Computed values

Formula & Symmetry & System & Functional & Remark & Substitution energy E_sub [eV] \\
\hline
HfTiS2Se2 & P3m1 & As substituting for S (next to 3 Hf), 1 in 8 & DFT-PBE & doubtful: it includes the strain energy of another functional's geometry & 2.5 \\
W3MoO12 & P4 & Ta substituting for W (site 1 of 3), 1 in 6 & PET-OMAD-S (machine-learned potential) & - & -0.8 \\
Pt2SSe2Te & - & In substituting for Pt (next to 3 Se and 3 Te) in a sheet, 1 in 8 & PBE+D3(BJ) & - & 0.3 \\
body-centered cubic niobium & - & substitutional Zr impurity, site fraction 1/32 & PET-MAD-S 1.6 (machine-learned potential) & - & 0.2 \\